Calculated properties

ordered RbI1.5Br0.5 (C2/m), constrained to the K2I3Br lattice by PBEsol => computed minimum direct band gap 1.998 eV
Hf3TaBi2As2 (P3m1) by r²SCAN => V/N 22 A^3/atom
Al3AuO6 (P-1), under 2 GPa by HSE06 => computed minimum direct band gap 3.573 eV
MgCd3Zn2S6 (P3m1), -1% biaxial strain in the (11-20) plane by PBEsol => hole effective mass (harmonic mean over directions) 0.494 m₀, strain energy Es 1.484 meV atom⁻¹, ⟨σ∥⟩ (tension positive) -0.934 GPa
Y3Sc3AsS5 (Cm) by LDA => average DOS within approximately ±0.4 eV of the Fermi level 0.467 states/eV per atom
WC-type NbN (P-6m2), +1.5% shear strain between [1-100] and [0001] by PBEsol => average DOS within approximately ±0.2 eV of the Fermi level 0.126 states/eV per atom, strain energy Es 1.754 meV atom⁻¹, shear stress σs 3.516 GPa
SnSiAs2 (I-42d) by HSE06 (remark: doubtful: it includes the strain energy of another functional's geometry) => enthalpy of formation 0.1 eV atom⁻¹
Cr2Ru3Rh3Zn4 (Pmmm) by MACE-MPA-0 (machine-learned potential) => V/N 14 A^3/atom
UCu2Si2 (I4/mmm) by PBEsol => a-axis lattice constant 3.899 Å, length of lattice vector c 9.938 Å, mass density 9.261 g/cc, average distance from each atom to its closest neighbor 2.472 Å [measured: a = 3.984, c = 9.946 Å (ThCr2Si2 type)]
Al3NbO7 (Pnma) by r²SCAN => enthalpy of formation -2.9 eV atom⁻¹
L12 FePd3, ferromagnetically ordered by r²SCAN => V/N 14 A^3/atom
Rn (Fm-3m) by HSE06+D3 => a-axis lattice constant 6.757 Å, mass density 4.780 g/cc, average distance from each atom to its closest neighbor 4.778 Å
MgAgAlSe3 (Cm), [010] axis strained uniaxially by -2% by PBEsol => hole effective mass (harmonic mean over directions) 0.830 m₀, strain energy Es 1.601 meV atom⁻¹, longitudinal stress in uniaxial tension (+) or compression (−) -1.005 GPa
Ta5Ti3 (Im-3m), constrained to the Ta5W3 lattice by HSE06 => lowest zone-center optical phonon frequency (negative if imaginary) -114.6 cm-1
ordered Zn0.5Hg0.5S0.25Se0.75 (P3m1), +0.8% isotropic strain within the (0001) plane by PBEsol => strain energy Es 0.727 meV atom⁻¹, ⟨σ∥⟩ (tension positive) 0.771 GPa
ordered Ta3W0.5Mo0.5 (Fmmm) by r²SCAN => a-axis lattice constant 6.498 Å, b-axis lattice constant 6.504 Å, length of lattice vector c 13.21 Å, mass density 16.24 g/cc, average distance from each atom to its closest neighbor 2.808 Å
Rh4CuAl5 (P4/mmm), -2.4% isotropic strain within the (001) plane by WC => computed VBM–CBM gap 0.0 eV
Ga2Al3B3N8 (P-6m2) by r2SCAN+D3(BJ) => a-axis lattice constant 2.957 Å, length of lattice vector c 27.95 Å, mass density 2.863 g/cc, average distance from each atom to its closest neighbor 1.707 Å
La3Fe2Ge2 (Immm) by PET-OMat-S (machine-learned potential) (remark: without LO-TO splitting) => highest Γ-point phonon frequency 279 cm-1
C5H12O4 (I-4) by v2-sregTM => hole effective mass (harmonic mean over directions) 3.002 m₀
TiNiAl3 (P3m1) by SevenNet-l3i5 (machine-learned potential) => enthalpy of formation -0.4 eV atom⁻¹
Al6Si5 (R-3c), under 15 GPa by HSE06 => computed VBM–CBM gap 0.8 eV
IrCo3Ni (Imm2), -1% biaxial strain in the (010) plane by PET-OMat-S (machine-learned potential) => strain energy Es 1.867 meV atom⁻¹, ⟨σ∥⟩ (tension positive) -2.624 GPa
Lu4Sb2BiAs (R-3m), R-3m ordered phase, 40% dissimilar pairs by r²SCAN => a-axis lattice constant 4.228 Å, length of lattice vector c 41.92 Å, mass density 9.421 g/cc, average distance from each atom to its closest neighbor 2.973 Å